Q: What does ωB97M-V/SMD//B3LYP-D4 with no outer waters and a literature proton hydration energy give for the dissociation of [Cr(NH3)4(H2O)2]³⁺ into [Cr(NH3)4(OH)(H2O)]²⁺ and H⁺ in water (remark: this method missed its lab check; the method's mean absolute error on like measurements is 4.1 log units)?
A: The acid dissociation constant (pKa) at 25 °C is -1.2 and the standard reaction free energy ΔG° at 25 °C is -6.6 kJ mol⁻¹.

Task: estimate the rev-vdW-DF2//r2SCAN+rVV10 result for EtOH adsorbed on hydroxylated monoclinic HfO2(-111), with 2.3 terminal OH, 2.3 bridging OH and 2.3 H2O per nm² (0.76 intact molecules per nm²) (remark: not checked against measurements).
Answer: ΔE_ads (negative means binding) -1.08 eV

Task: estimate the binary-encounter-Bethe (BEB) theory on Hartree-Fock orbitals with an ωB97M-V threshold result for gaseous SiF3(dmae) (name: (2-dimethylaminoethoxy)trifluorosilane) (remark: not checked against measurements).
Answer: electron-impact TICS at 12 eV 0.135 Å², electron-impact TICS at 15 eV 0.641 Å², electron-impact TICS at 20 eV 3.12 Å², electron-impact TICS at 30 eV 8.75 Å², electron-impact TICS at 50 eV 14.6 Å² and electron-impact TICS at 70 eV 16.7 Å²

Q: What does r2SCAN ΔSCF on r2SCAN+rVV10 geometries give for a C atom (in C2H4; bonded to 2 H and C, and to 3 Mo of the surface) of the adsorbed product of the step Et* → CH2=CH2* + H* (earlier: Et is adsorbed alone) on clean Mo(110) surface (θ = 0.89 nm⁻²) (remark: the product may have lower forms)?
A: The C 1s binding energy (referenced to the Fermi level, calibrated to one measured line) is 284.33 eV.

Q: What does CCSD(T)//ωB97X-D3(BJ) give for the gas-phase dissociative ionization e⁻ + AlCl(OMe) → AlCl + OCH3⁺ (rearranged) + 2 e⁻ (remark: not checked against measurements)?
A: The thermochemical threshold E_th(0 K) is 9.99 eV.

Task: estimate the transition-state theory with Eckart tunneling on r2SCAN-D4//ωB97X-D3(BJ) result for the gas-phase ligand exchange Pt(CH2CHCH2)2 + SiH2Cl2 → Pt(CH2CHCH2)Cl + SiH2ClCH2CHCH2 (remark: not checked against measurements).
Answer: common logarithm of the high-pressure limiting rate coefficient in cm³ molecule⁻¹ s⁻¹ at 100 °C -26.2, common logarithm of the high-pressure limiting rate coefficient in cm³ molecule⁻¹ s⁻¹ at 200 °C -23.9, common logarithm of the high-pressure limiting rate coefficient in cm³ molecule⁻¹ s⁻¹ at 300 °C -22.4 and common logarithm of the high-pressure limiting rate coefficient in cm³ molecule⁻¹ s⁻¹ at 400 °C -21.3

Q: What does r2SCAN on r2SCAN+rVV10 geometries give for a Ti atom (bonded to 4 Cl, and to O of the surface) of intact adsorbed TiCl4 on a-InGaZnO4 (6.9 OH/nm²) (θ = 0.86 nm⁻²) (remark: one small patch, and a learned potential made the glass; the surface is metastable, as it has a lower form; a bond of the surface opens)?
A: The Bader effective charge of titanium in the ground state is 2.07 e.

Task: estimate the ωB97M-V/SMD//B3LYP-D4 with no outer waters result for [NiCl4(H2O)2]²⁻ in aqueous solution (octahedral structure, 2S + 1 = 3) (remark: a species may have a lower form).
Answer: energy of the highest occupied molecular orbital -8.854 eV, LUMO energy (may be a diffuse state) 0.780 eV, ΔE_solv (continuum model) -723.5 kJ mol⁻¹ and dipole moment (origin at the center of mass) 6.26 D

Task: estimate the rev-vdW-DF2//r2SCAN+rVV10 result for the etch step (*N)2SiF2 + HCOOH(g) → (*N)SiF2(OCHO) + *NH (HCOOH breaking the Si-N back bond; once the site has reacted with 1 HF; the site also has a dative bond to *NH2) on β-Si3N4(0001) with 6.0 NH2 and 6.0 NH per nm² (1.50 nm² cell) (remark: not checked against measurements).
Answer: adsorption energy of the pre-reaction complex (negative if exothermic) -0.80 eV

Task: estimate the CCSD(T)//PBE0-D3(BJ) result for the gas-phase reaction Mo(CO)3 → Mo(CO)2 + CO.
Answer: bond dissociation energy at 298 K (as an enthalpy) 247.6 kJ mol⁻¹

Task: estimate the r2SCAN+rVV10 result for GaN (wurtzite), Er content 33.3% of cation sites (0 GPa, Ga32Er16N48 quasirandom supercell, single configuration) (remark: not checked against measurements).
Answer: open-circuit longitudinal sound velocity along the c axis 5.79 km s⁻¹

Task: estimate the RPBE//rev-vdW-DF2 result for SiBrCl adsorbed on Si-terminated HfSi(210) (axes b < c < a) (remark: the same calculation in rev-vdW-DF2 missed its lab check).
Answer: reaction energy of formation from gaseous HCl, SiH4, HBr and H2 -1.88 eV

Q: What does DFT (PBEsol) give for a rutile TiO2 supercell (16 formula units) with 1 Al and 1 P substituting for Ti atoms (most stable configuration found, cell and ions fully relaxed, P1 symmetry, ideal rutile axes (a ≤ b)) (remark: not checked against measurements; the rutile cell can't hold a distortion that may lower it; undoped rutile TiO2 comes out much too soft; includes local shifts around the defects)?
A: The average polar displacement of Ti along a is 0.037 Å, the average polar displacement of Ti along b is 0.001 Å and the site-averaged Ti polar displacement δ_c is 0.020 Å.

Q: What does r2SCAN + Boltzmann transport with a constant relaxation time give for In4K in I4/mmm (r2SCAN lattice parameters and atomic positions) (remark: this method missed its lab check on Hall coefficients for a constant mean free path; the mean Hall coefficient's sign depends on the scattering that is assumed; so anisotropic that a polycrystal's value can lie far from the mean)?
A: The weak-field ordinary Hall coefficient at 295 K with the magnetic field along the a axis is -1.68 ×10⁻¹⁰ m³/C, the low-field ordinary Hall coeff. (295 K, B ∥ c, n-type negative) is 1.47 ×10⁻¹⁰ m³/C and the ordinary Hall effect (OHE) coefficient averaged over orientations at 295 K (weak field, negative for electrons) is -0.633 ×10⁻¹⁰ m³/C.

Q: What does rev-vdW-DF2 give for the reaction CCC* → C2* + C* on Si-terminated TiSi(210) (axes b < c < a) (remark: the surface itself rearranges)?
A: The breaking C–C bond length in the transition state is 1.92 Å, the magnitude of the imaginary frequency at the transition state in the rigid-slab approximation is 343 cm^-1, the Q_ads^TS (Bader, net) is -3.81 e and the zero-point energy contribution to the forward activation barrier is -0.05 eV.

Q: What does HSE06 on r2SCAN geometries give for an O atom (bonded to 3 In and 1 Zn; 3.89 Å from the defect) at interstitial H (charge +1; as a hydroxyl; nearest metals Zn at 2.5 Å, Zn at 2.5 Å, In at 2.6 Å, Zn at 2.7 Å and In at 2.7 Å) in amorphous mixed oxide of indium, gallium and zinc in the atomic proportions 1:1:4 (remark: such values missed their lab check; a learned potential made the glass; includes a lasting rearrangement of the glass)?
A: The C_Q(¹⁷O) is -2.47 MHz.

Task: estimate the PBE0-D3(BJ)/SMD//B3LYP-D4 with no outer waters result for the aqueous equilibrium [MoO3(OH)]⁻ + C4H6O6 ⇌ [MoO2(C4H4O6)(OH)(H2O)]⁻ (ligand, in any protonation state: L-tartrate) (remark: not checked against measurements, and ωB97M-V/SMD's mean absolute error on binding constants is 8.1 log units).
Answer: logarithm of the equilibrium constant (log_10 K) at 25 °C 1.9

Q: What does DFT (r2SCAN) give for an O atom (bonded to 2 In and 1 Ga; 3.19 Å from the defect) at interstitial H (charge -1; as H on metal; nearest metals In at 1.9 Å, In at 2.0 Å, Ga at 3.2 Å, Ga at 3.3 Å and In at 3.3 Å) in amorphous mixed oxide of indium, gallium and zinc in the atomic proportions 2:1:1 (remark: such values missed their lab check; a learned potential made the glass; usually not the lowest form at this charge)?
A: The C_Q(¹⁷O) is 6.00 MHz and the asymmetry parameter of the nuclear quadrupole interaction is 0.53.

Q: What does rev-vdW-DF2 give for solid Hf(C5H5)(NMe2)2Cl (molecular crystal, sp. gr. P21/c, Z(primitive) = 4, assumed isotypic with the Ti analogue)?
A: The average Hf–Cl bond length is 2.437 Å, the average Hf–N bond length is 2.021 Å, the average Hf–C bond length is 2.498 Å, the shortest intermolecular Cl···H distance is 2.63 Å, the shortest intermolecular hydrogen–hydrogen contact distance is 2.11 Å and the shortest intermolecular C···H distance is 2.71 Å.

Task: estimate the r2SCAN+rVV10//rev-vdW-DF2 result for a C2H2 adsorbate on γ-phase TiAl(110) with Al termination (remark: the same calculation in rev-vdW-DF2 missed its lab check; the slab's lower magnetic state isn't used).
Answer: binding energy to the surface (negative if bound) -2.85 eV and energy of formation from CH4(g) and H2(g) 2.06 eV

Q: What does r2SCAN+rVV10 on rescaled rev-vdW-DF2 geometries give for Sb substituting for one Mo atom at a depth of 3.1 Å in Si-terminated tetragonal MoSi2(112) (remark: the same calculation in rev-vdW-DF2 missed its lab check on pure metals; metastable, as a structure with a displaced host atom lies lower)?
A: The substitutional impurity formation energy (μ_Sb set by gaseous SbH3 minus 3/2 H2, μ_Mo by bulk solid Mo) is 3.76 eV and the solute segregation energy (zero at the corresponding site 5.0 Å deep, negative where this site is more stable) is -1.06 eV.

Q: What does DFT (r2SCAN) give for an O atom (bonded to 2 In and 2 Zn; 2.78 Å from the defect) at an O vacancy (charge 0; the missing O was bonded to 2 In and 2 Zn; nearest metals In at 1.7 Å, Zn at 2.3 Å, In at 2.5 Å, Zn at 2.6 Å and Zn at 3.1 Å) in a-In-Zn-O (cation ratio In:Zn = 1:3) (remark: not checked against measurements; a learned potential made the glass; it may ionize in a larger cell; includes a lasting rearrangement of the glass; with the core hole its sign may differ)?
A: The initial-state chemical shift of the O 1s binding energy from its mean in the defect-free film is 0.16 eV and the O 1s BE shift (initial state only, same atom, defective minus pristine) is 0.10 eV.

Q: What does transition-state theory on ωB97M-V//r2SCAN+rVV10 give for the reaction [C4H9O3P]H* + Hf(NEtMe)4 → [C4H9O3P]Hf(NEtMe)3* + HNEtMe (Hf(NEtMe)4 = tetrakis(ethylmethylamido)hafnium) at a full inhibitor layer of butylphosphonic acid (bound by BuPO3H2 + OH* → PC4H10O3* + H2O; 3.4 per nm²) on amorphous SiO2 with 4.1 OH per nm² (1.45 nm² cell, gas at 10 Pa) (remark: not checked against measurements; a chelated product may be lower; from a constrained structure, not a true saddle; one patch of a glass that a learned potential made; the slab has a lower form; the top may be a constrained point on the way into the layer; with estimated vibrations)?
A: The log k_b (base 10, backward reaction, s⁻¹) at 250 °C is -4.4.

Q: What does DFT (r2SCAN) give for Zn and Sn co-doped wurtzite GaN (12.5% and 12.5% of cation sites, respectively) (0 GPa, Ga36Zn6Sn6N48 quasirandom supercell, single configuration, one polar domain) (remark: not checked against measurements)?
A: The stiffness coefficient C11 is 324 GPa, the stiffness coefficient C12 is 126 GPa, the stiffness coefficient C13 is 94 GPa, the stiffness coefficient C33 is 346 GPa and the stiffness coefficient C44 is 85 GPa.